F-43m NbRuSb(100)/P4mm BaTiO3(100) stack by r2SCAN+rVV10 → work of separation W_sep 1.56 J m-2, d_min (film–substrate) 1.94 Å, interfacial dipole -0.09 eV
Fm-3m ScAs(100) on Pnma BaI2(100) by r2SCAN+rVV10 (remark: this method failed a lab check: work of separation) → work of separation W_sep 0.34 J m-2
P212121 Rb2S5(001)/P-3m1 La2O3(0001) stack by r2SCAN+rVV10 → work of separation W_sep 0.40 J m-2, d_min (film–substrate) 2.76 Å, interfacial dipole -0.59 eV
Pm-3m Pd3Sn(110) on I-42d ZnSnAs2(110) by r2SCAN+rVV10 (remark: this method failed a lab check: work of separation) → work of separation W_sep 2.41 J m-2
Fm-3m K2PdCl6(111)/R-3m Bi2Te2Se(0001) stack by r2SCAN+rVV10 → work of separation W_sep 0.23 J m-2, d_min (film–substrate) 3.47 Å, interfacial dipole 0.45 eV
CuZn(110) on Zr-ended ZrB2(0001) (aluminium diboride structure) by r2SCAN+rVV10 → work of separation W_sep 3.78 J m-2, W_adh (upper limit 2 × metal surface energy) 3.23 J m-2, contact angle 0 degrees, interfacial distance 2.39 Å
F-43m InP(111)B/P63mc CdSe(10-10) stack by r2SCAN+rVV10 → work of separation W_sep 0.95 J m-2, d_min (film–substrate) 2.52 Å, interfacial dipole -0.54 eV
R3m BaTiO3(11-20)/Cmcm AgCuS(010) stack by r2SCAN+rVV10 → work of separation W_sep 0.90 J m-2, d_min (film–substrate) 2.23 Å, interfacial dipole -0.98 eV
I41/amd LuVO4(100) on Fm-3m HfO2(111) by r2SCAN+rVV10 → work of separation W_sep 1.28 J m-2, d_min (film–substrate) 2.11 Å, interfacial dipole 0.44 eV
Ta(110) deposited on RuSi(110) by r2SCAN+rVV10 (remark: this method failed its lab check) → work of separation W_sep 4.58 J m-2, W_adh (upper limit 2 × metal surface energy) 4.58 J m-2, contact angle 53 degrees
Nb(110) deposited on KMgF3(110) by r2SCAN+rVV10 (remark: this method failed a lab check: a work of adhesion's change between two substrates) → work of separation W_sep 0.83 J m-2, W_adh (upper limit 2 × metal surface energy) 0.83 J m-2, contact angle 132 degrees
Mo(110) deposited on VN(110) by r2SCAN+rVV10 → work of separation W_sep 4.44 J m-2, W_adh (upper limit 2 × metal surface energy) 4.44 J m-2, contact angle 72 degrees, interfacial distance 1.64 Å